Computed values

| crystal | symmetry | system | functional | remark | formation energy E_f [eV] |
|---|---|---|---|---|---|
| Rb4STe | R-3m | neutral rubidium vacancy (4-fold site), 24-atom supercell, referenced to the pure elements | SevenNet-0 (machine-learned potential) | - | 1.88 |
| WMoSe4 | P-6m2 | neutral Se vacancy (next to 3 W), under -1.6% of biaxial strain in the (0001) plane, 24-atom cell, from the pure elements | MACE-MPA-0+D3(BJ) (machine-learned potential) | - | 2.70 |
| LaYAl2O6 (lanthanum yttrium aluminum oxide) | R32 | neutral oxygen vacancy (6-fold site), 40-atom supercell, referenced to the pure elements | DFT-PBE | - | 6.07 |
| Ga4In2PSb5 | Pm | neutral phosphorus-on-gallium antisite (site 4 of 4), 24-atom supercell, referenced to the pure elements | PET-OMat-S (machine-learned potential) | - | 1.58 |
| Ge5SiN8 | R-3m | neutral N vacancy (next to 4 Ge), 28-atom cell, from the pure elements | PET-OMAD-S (machine-learned potential) | - | 2.27 |
| Nb5TaC2N4 | P1 | neutral niobium vacancy (site 3 of 5), 24-atom supercell, referenced to the pure elements | SCAN | doubtful: it includes the strain energy of another functional's geometry | 2.65 |
| HfZrN2 (hafnium zirconium nitride) | I4_1/amd | neutral nitrogen vacancy, 32-atom supercell, referenced to the pure elements | DFT (r2SCAN) | doubtful: it includes the strain energy of another functional's geometry | 3.58 |
| ScGa2AlN4 (scandium gallium aluminum nitride) | P-42m | neutral interstitial gallium, 32-atom supercell, referenced to the pure elements | DFT-PBE | - | 5.46 |
| Zr3Ti2C5 (zirconium titanium carbide) | C2/m | neutral carbon vacancy (site 1 of 3), 30-atom supercell, referenced to the pure elements | PET-MAD-S 1.6 (machine-learned potential) | - | 0.68 |
| Li2TaNbO6 (lithium tantalum niobium oxide) | R3 | neutral niobium-on-tantalum antisite, 40-atom supercell, referenced to the pure elements | r²SCAN+rVV10 | doubtful: it includes the strain energy of another functional's geometry | 0.59 |
| CsW3O9 (cesium tungsten oxide) | P6/mmm | neutral tungsten vacancy, 26-atom supercell, referenced to the pure elements | DFT-PBE | doubtful: it includes the strain energy of another functional's geometry | 15.31 |
| MoWO6 (molybdenum tungsten oxide) | P4mm | neutral oxygen vacancy (next to 1 W), 32-atom supercell, referenced to the pure elements | SCAN | doubtful: it includes the strain energy of another functional's geometry | 3.65 |